DFT results

half-Heusler BiNiMg (r2SCAN lattice parameters and atomic positions) was studied in HSE, where its product ρλ of resistivity and mean free path (constant mean free path) equals 11.2 ×10⁻¹⁶ Ω m².
B2 BePd (r2SCAN lattice parameters and atomic positions) was studied in r2SCAN with spin–orbit coupling (remark: the lattice has imaginary phonons at 295 K in one or more functionals), where its product ρλ of resistivity and mean free path (constant mean free path) equals 8.03 ×10⁻¹⁶ Ω m².
Within HSE, Ni7Zr2 [C2/m] (at the r2SCAN equilibrium geometry, lattice constants ordered a < c < b) is found to have a product ρλ of resistivity and mean free path (constant mean free path, from the conductivity's mean over directions) of 14.0 ×10⁻¹⁶ Ω m².
CaAu2Ge2 [I4/mmm] (r2SCAN structure) was studied in r2SCAN with spin–orbit coupling, where its product ρλ of resistivity and mean free path (constant mean free path, along a) equals 17.3 ×10⁻¹⁶ Ω m², its product ρλ of resistivity and mean free path (constant mean free path, along c) equals 11.3 ×10⁻¹⁶ Ω m² and its product ρλ of resistivity and mean free path (constant mean free path, from the conductivity's mean over directions) equals 14.7 ×10⁻¹⁶ Ω m².
Within r²SCAN, Hg2Sr3 [P4/mbm] (r2SCAN lattice parameters and atomic positions) (remark: a lower, magnetic state may exist) is found to have a product ρλ of resistivity and mean free path (constant mean free path, along a) of 27.5 ×10⁻¹⁶ Ω m², a product ρλ of resistivity and mean free path (constant mean free path, along c) of 18.0 ×10⁻¹⁶ Ω m² and a product ρλ of resistivity and mean free path (constant mean free path, from the conductivity's mean over directions) of 23.4 ×10⁻¹⁶ Ω m².
Zr5Pb3Sn [P63/mcm] (r2SCAN structure) was studied in r²SCAN, where its product ρλ of resistivity and mean free path (constant mean free path, along a) equals 33.7 ×10⁻¹⁶ Ω m², its product ρλ of resistivity and mean free path (constant mean free path, along c) equals 14.8 ×10⁻¹⁶ Ω m² and its product ρλ of resistivity and mean free path (constant mean free path, from the conductivity's mean over directions) equals 23.6 ×10⁻¹⁶ Ω m².
Within TASK, CuNiSb2 [P-3m1] (remark: not checked against measurements) is found to have a product ρλ of resistivity and mean free path (constant mean free path, along a) of 10.4 ×10⁻¹⁶ Ω m², a product ρλ of resistivity and mean free path (constant mean free path, along c) of 16.0 ×10⁻¹⁶ Ω m² and a product ρλ of resistivity and mean free path (constant mean free path, averaged over directions) of 11.8 ×10⁻¹⁶ Ω m².
Within r²SCAN, BeIr5Mg2B2 [P4/mbm] (r2SCAN lattice parameters and atomic positions) is found to have a product ρλ of resistivity and mean free path (constant mean free path, along a) of 21.1 ×10⁻¹⁶ Ω m², a product ρλ of resistivity and mean free path (constant mean free path, along c) of 6.66 ×10⁻¹⁶ Ω m² and a product ρλ of resistivity and mean free path (constant mean free path, from the conductivity's mean over directions) of 12.2 ×10⁻¹⁶ Ω m².
Within HSE, HfGa2 [I41/amd] (r2SCAN structure) is found to have a product ρλ of resistivity and mean free path (constant mean free path, along a) of 15.6 ×10⁻¹⁶ Ω m², a product ρλ of resistivity and mean free path (constant mean free path, along c) of 30.5 ×10⁻¹⁶ Ω m² and a product ρλ of resistivity and mean free path (constant mean free path, from the conductivity's mean over directions) of 18.6 ×10⁻¹⁶ Ω m².
Within HSE, CaCdPb [P-62m] (r2SCAN structure) is found to have a product ρλ of resistivity and mean free path (constant mean free path, along a) of 57.3 ×10⁻¹⁶ Ω m², a product ρλ of resistivity and mean free path (constant mean free path, along c) of 75.3 ×10⁻¹⁶ Ω m² and a product ρλ of resistivity and mean free path (constant mean free path, from the conductivity's mean over directions) of 62.3 ×10⁻¹⁶ Ω m².
Within r2SCAN with spin–orbit coupling, BaIr2Si2 [P21/c] (r2SCAN structure, axes b < c < a) is found to have a product ρλ of resistivity and mean free path (constant mean free path, from the conductivity's mean over directions) of 40.0 ×10⁻¹⁶ Ω m².
Within GGA-PBEsol, rock-salt HgTe [Fm-3m] (r2SCAN structure) (remark: without dispersion, so weakly bound layers or chains may lie too far apart; the lattice has imaginary phonons at 295 K in one or more functionals) is found to have a product ρλ of resistivity and mean free path (constant mean free path) of 10.9 ×10⁻¹⁶ Ω m².